Within DFT-r2SCAN, NiZr₃P₂ (Pnma) is found to have an average net Bader charge per Zr atom of 1.35 e, an average net Bader charge per Ni atom of -0.71 e and an average net Bader charge per P atom of -1.66 e.